First-principles data

Task: estimate the r²SCAN+rVV10 shifted to the HSE06 gap result for CeGaTe2 (P21/m, No. 11).
Answer: refractive index (589 nm, 21° from c) 4.12, refractive index at 589 nm in a direction 41° from the a axis 4.25 and refractive index n along [010] at λ = 589 nm 5.26

Task: estimate the r²SCAN+rVV10 shifted to the HSE06 gap result for C5H5AgClN5O4 (P-1, No. 2).
Answer: principal refractive index at 589 nm (55° from b) 1.59, refractive index (589 nm, 10° from c) 1.93 and refractive index at 589 nm in a direction 33° from the a axis 2.00

Task: estimate the r²SCAN+rVV10 shifted to the HSE06 gap result for PbBi4S7 (Cm, No. 8).
Answer: refractive index (589 nm, 26° from c) 3.98, refractive index at 589 nm in a direction 11° from the a axis 4.52 and refractive index n along [010] at λ = 589 nm 4.92

Task: estimate the r²SCAN shifted to the HSE06 gap result for K4ThMo4O16 (I41/a).
Answer: ordinary index no at 589 nm (E ⊥ c) 1.88 and refractive index nc at 589 nm 1.87

Q: What does r²SCAN+rVV10 shifted to the HSE06 gap give for AcSeS (P21/c, No. 14)?
A: The refractive index na at 589 nm is 2.68, the refractive index n along [010] at λ = 589 nm is 4.50 and the refractive index nc at 589 nm is 5.77.

Task: estimate the r²SCAN+U shifted to the HSE06 gap result for Li2NiCoF6 (R3, No. 146).
Answer: ordinary index no at 589 nm (E ⊥ c) 1.51 and refractive index nc at 589 nm 1.50

Task: estimate the r²SCAN shifted to the HSE06 gap result for La3YN4 (P2/c, No. 13).
Answer: refractive index (589 nm, 33° from c) 2.68, refractive index at 589 nm in a direction 53° from the a axis 2.75 and refractive index n along [010] at λ = 589 nm 2.77

Q: What does r²SCAN shifted to the HSE06 gap give for Ag7Hf6F31 (R-3, No. 148)?
A: The ordinary index no at 589 nm (E ⊥ c) is 1.66 and the refractive index nc at 589 nm is 1.67.

Q: What does r²SCAN+rVV10 shifted to the HSE06 gap give for Na2TlLaBr6 (R3)?
A: The ordinary index no at 589 nm (E ⊥ c) is 1.85 and the refractive index nc at 589 nm is 1.83.

Task: estimate the r²SCAN+rVV10 shifted to the HSE06 gap result for AgGeH2F8 (P-1, No. 2).
Answer: refractive index at 589 nm in a direction 49° from the a axis 1.44, principal refractive index at 589 nm (35° from b) 1.55 and refractive index (589 nm, 28° from c) 1.66

Task: estimate the r²SCAN+rVV10 shifted to the HSE06 gap result for K2Ag2MgCl6 (R-3m, No. 166).
Answer: ordinary index no at 589 nm (E ⊥ c) 1.75 and refractive index nc at 589 nm 1.69

Q: What does r²SCAN+rVV10 shifted to the HSE06 gap give for Pb4AtBr7 (P3m1, No. 156)?
A: The ordinary index no at 589 nm (E ⊥ c) is 2.44 and the refractive index nc at 589 nm is 2.34.